Simulation summary

nitrogen on the oxygen site with added hydrogen near the interface of a-Al2O3 on a-InGaZnO4, at a depth of 2.5 Å in amorphous InGaZnO4 from interface 1 by HSE06 (remark: one site in one model; shallow levels aren't counted; the passivant doesn't stay bonded at the defect; includes a wider rearrangement of the stack) → energetically favored charge state with the Fermi level at the top of the valence band of amorphous InGaZnO4 4 e, defect charge state with the Fermi level at the conduction band edge of amorphous InGaZnO4 0.00 e
Mg on Ga's site near the interface of amorphous SiO2 on amorphous InGaZnO4 (model 2), at a depth of 3.9 Å in amorphous InGaZnO4 from interface 1 by HSE06 (remark: one site in one model; shallow levels aren't counted) → energetically favored charge state with the Fermi level at the top of the valence band of amorphous InGaZnO4 1 e, defect charge state with the Fermi level at the conduction band edge of amorphous InGaZnO4 -1 e
interstitial O near the interface of amorphous HfO2 on amorphous InGaZnO4, 3.9 Å into the amorphous HfO2 from interface 1, bonded to 3 Hf + 1 O at charge +2, bonded to 3 Hf at charge -2 by TASK (remark: one site in one model; shallow levels aren't counted; includes a wider rearrangement of the stack; the defect moves or rebonds away from this site; its depth differs with its charge) → energetically favored charge state with the Fermi level at the top of the valence band of amorphous InGaZnO4 1 e, defect charge state with the Fermi level at the conduction band edge of amorphous InGaZnO4 -2 e